| compound | symmetry | case | functional | remark | result |
|---|---|---|---|---|---|
| bare (110) face of tungsten | - | reaction Ru(acac)2(CO)2 → Ru(acac)(CO)2* + acac* (Ru(acac)2(CO)2 = bis(acetylacetonato)dicarbonylruthenium), in-plane cell area 1.48 nm² | rev-vdW-DF2//r²SCAN+rVV10 | not checked against measurements | reaction energy from the separated reactants to the adsorbed products -5.26 eV |
| bare Cu(111) | - | S atom (in OS; bonded to O, and to 2 Cu of the surface) of reacted SOCl2 (split into OS (on Cu) and 2 × Cl (on Cu)), coverage 1.14 per nm² | PBEsol ΔSCF on r²SCAN+rVV10 geometries | not checked against measurements; other products may be lower | work-function-corrected S 2p3/2 binding-energy shift (φ of the adsorbate-free surface added) relative to S coordinated by O and 2 Cl in the free SOCl$_2$ molecule -6.85 eV |
| one hydrogen atom at an oxygen vacancy site in amorphous InGaZnO$_4$ with a low density of 5.53 g/cm³ | - | per-site values, averaged | DFT-r2SCAN | a learned potential made the glass; not checked against measurements; the RPA puts such levels lower in energy; some of its traps are shallow in r2SCAN, and may ionise in a larger cell | charge-state transition level (−/+) under the CBM -0.69 eV; E$_C$ − ε(+1/-1) after any downhill hop in each charge state -0.80 eV |
| [Co(CH$_3$O$_3$S)(H$_2$O)$_5$]+ in aqueous media | - | octahedral, quartet, ligand bound by 1 sulfuryl O; ligand, in any protonation state: methanesulfonate | ωB97M-V/SMD//B3LYP-D4 with 12 explicit outer waters | - | total intrinsic atomic orbital (IAO) charge on the outer waters 0.36 e |
| ordinary Si–Si bond in the vicinity of the Si(001)/Si$_4$O$_5$N$_2$ interface | - | 0.1 Å into the amorphous Si4O5N2 from interface 2, total charge 0, reaction: among the atoms of Si-Si + H2O, a step that breaks Si-Si and O-H and forms Si-H, Si-O and Si-H | DFT-HSE06 | one path at one site in one model; not checked against measurements | reaction energy (negative = exothermic) 1.52 eV |
| dissociation of adsorbed AlFI$_2$ into adsorbed AlI$_2$ and F on the Al/Ni-terminated NiAl(110) surface | - | - | rev-vdW-DF2 | this method missed its lab check; a bond is so stretched that an adsorbate may be little more than its pieces | transition-state energy relative to the adsorbed reactant 0.84 eV |
| gaseous Si(iBu)F3 | - | name: trifluoro(isobutyl)silane | ωB97M-V//ωB97X-D3(BJ) | not checked against measurements | vertical IE 11.47 eV; adiabatic ionization potential 10.36 eV |
| zinc-blende SiGe | - | interstitial gold diffusion, an ordered alloy, path: the lowest for long-range travel, charge +1 | DFT-HSE06 | a rival form or path lies close; not checked against measurements | ΔP$_{min}$, lowest principal value of the transition-state elastic dipole tensor less the orientational average of the ground-state one (P > 0 for expansion) -2.5 eV; middle principal value of the elastic dipole difference between the transition state and the orientational average of the ground state, positive for expansion -1.6 eV; largest eigenvalue of ΔP$_{ij}$ = P$_{ij}$(saddle) − ⟨P$_{ij}$(ground state)⟩ averaged over orientations (positive for lattice expansion) -0.7 eV |
| Σ = 3 [1$\bar{1}$0] (55$\bar{7}$)//($\bar{1}$$\bar{1}$3) asymmetrical tilt boundary in NaCl-type MgO | - | - | DFT-r2SCAN | not checked against measurements | E$_{GB}$ 2.474 J/m2; excess volume per unit area 0.94 angstrom |
| amorphous phase of In-Ga-Zn-O with 2:2:1 cation stoichiometry | - | O atom (bonded to 4 In; 3.26 Å from the defect) at interstitial H (charge -1; as H on metal; nearest metals In at 1.9 Å, In at 2.0 Å, Ga at 2.6 Å, Ga at 3.1 Å and In at 3.1 Å) | DFT-r2SCAN | such values missed their lab check; a learned potential made the glass; usually not the lowest form at this charge | NQCC C_Q for ¹⁷O 2.55 MHz; η (EFG) 0.67 |
| rearranged form of bare monoclinic HfO2(001), after replacing 11.4 O per nm² by S | - | 1.05 nm² slab cell | RPBE//r²SCAN+rVV10 | a rebuilt layer, which a real surface needn't reach | vacuum-level shift ΔE$_{vac}$ from the unmodified surface, with the slab-interior potential as reference 0.42 eV |
| alpha-quartz GeO$_2$ | P3$_1$21 | chromium incorporated on the germanium sublattice (CrGe) | DFT-HSE06 | this method missed its lab check on levels | zero-phonon transition energy for electron capture by the q = +1 defect 3.74 eV; reorganisation energy λ for electron capture by a centre of charge +1 1.07 eV; average vibrational quantum for electron capture by a centre of charge +1 108 meV; lower limit of the Huang-Rhys parameter for electron capture at q = +1 9.9; classical nonradiative multiphonon (NMP) barrier for electron capture in charge state +1 1.66 eV; emission peak energy for radiative electron capture in charge state +1 2.67 eV |
| the reaction SiH4* + Cl* → SiH3* + HCl* on Si-terminated CoSi2(111) | - | - | r²SCAN+rVV10//rev-vdW-DF2 | the same calculation in rev-vdW-DF2 missed its lab check; an adsorbed state has a lower form, perhaps behind a barrier; only an estimate, as no saddle converged | transition-state energy relative to the separately adsorbed reactants 0.50 eV |
| Sr_Hf–V_O complex at the 180° (010) domain wall in orthorhombic Pca2_1 HfO$_2$ | - | wall without tetragonal-mode reversal or polar-layer shift, moving with O kept inside its metal tetrahedron, one q = 0 complex per 53 Å² of wall, located at (0, 0, 0) and (0.25, -0.25, 0.25) in the non-polar parent cell, 3-fold O site | HSE06 on r²SCAN+rVV10 geometries | not checked against measurements | domain-wall motion barrier without the defect, for the same wall area 0.254 eV |
| AlMeCl2 adsorbed on bare Mo(110) | - | non-dissociative adsorption, θ = 0.89 nm⁻² | r²SCAN+rVV10 | at best metastable, as a reacted form is lower in r2SCAN+rVV10 | surface preparation energy (distortion to the adsorption geometry) 0.19 eV; adsorbate deformation energy 2.00 eV; E$_{int}$ between the deformed adsorbate and surface -4.84 eV; nonlocal dispersion contribution to the adsorption energy -0.49 eV |
| gas-phase reaction CuCp(PEt3) → CuCp + PEt3 | - | - | a collision-limit estimate on CCSD(T)//PBE0-D3(BJ) | not checked against measurements | upper-limit estimate of log10(k$_∞$ / s⁻¹) at T = 200 °C -9.1; upper-limit estimate of log10(k$_∞$ / s⁻¹) at T = 300 °C -4.3; upper-limit estimate of log10(k$_∞$ / s⁻¹) at T = 400 °C -1.0 |
| single Nb atom on unsupported graphene with a six-carbon hole (one ring) functionalized with H, one per rim atom on all 6 rim atoms | - | at its landing site | r²SCAN+rVV10 | this method missed its lab check | distance from the sheet's mid-plane 1.74 angstrom |
| tetragonal GeSi$_3$ | P$\bar{4}$m2 | sodium incorporated on the silicon sublattice (NaSi), at the 2g position of the ordered alloy, a site surrounded by 2 Si and 2 Ge atoms at 2.38 Å on average, under growth where the defect forms most readily, with Na and Si chemical potentials of -0.42 and 0 eV relative to their elemental values | r²SCAN with HSE06 band edges | not converged with the cell's size; the defect may not keep this charge in a larger cell; an unsure finite-size correction; not checked against measurements | defect formation energy ΔH$_D$,q (q = -3, E$_F$ = E$_V$) 7.07 eV |
| an isolated pair of neutral Be and Hf atoms | - | lowest electronic state found, the interaction energy over the bare nuclei's repulsion | scalar-relativistic r²SCAN | not checked against measurements; lacks spin-orbit coupling, which matters here | φ(r = 2.2 Å) -0.000463 |
| Al-doped polar orthorhombic HfO$_2$ (Pca2₁) with Al on 6.25% of cation sites and charge-compensating vacancies on 1.56% of O sites | - | zero external stress, single Hf$_{30}$Al$_2$O$_{63}$ SQS cell, lowest-lying free (unconstrained) switching path found, 32-f.u. cell | HSE06 on r²SCAN+rVV10 geometries | not checked against measurements; may be too low; the saddle is unconfirmed | activation barrier for ferroelectric switching 34.9 meV per formula unit |
| gas-phase dissociative electron attachment e⁻ + GaCl2(OMe) → GaCl2 + OCH3⁻ | - | - | PBE0-D3(BJ)//ωB97X-D3(BJ) | not checked against measurements | thermodynamic threshold energy at 0 K 2.04 eV |
| a-SiO$_2$ slab with 4.1 surface OH per nm² | - | reaction C3H9OSi* + H* → C3H10OSi at a full inhibitor layer of (diethylamino)trimethylsilane (bound by SiMe3(NEt2) + H* → SiC3H9* + C4H11N; 2.8 per nm²), in-plane cell area 1.45 nm² | r²SCAN+rVV10 | this method missed its lab check on layers' densities and losses; one patch of a glass that a learned potential made; the slab has a lower form | reaction energy ΔE, products in the adsorbed state 1.48 eV; ΔE$_{rxn}$ to the separated products 2.16 eV; byproduct desorption energy, E$_{des}$ 0.68 eV |
| an extra Mg atom in organosilicate glass (SiCOH) with one methyl group to each Si | - | charge +2, Fermi level at mid-gap, mean over cells' lowest sites | r²SCAN+rVV10 on r²SCAN geometries | not checked against measurements; the glass is a bond-switching model | solution energy relative to bulk Mg 0.65 eV; solution energy relative to a free magnesium atom -1.17 eV |
| CsCl-type RuAl(110) / Si-terminated fluorite CoSi2(111) junction | - | listed from the bottom up, strained by up to 2.1%, each crystal's close-packed rows turned from the last one's by 9° | RPBE | the same calculation in r2SCAN missed its lab check; an idealized interface | CoSi$_2$-on-RuAl work of adhesion 2.72 J/m2 |